{"compound": "BaAl₂ZrO₆", "space_group": "No. 155", "method": "rigid-ion Morse (force field)", "atomic volume [Å^3/atom]": 11}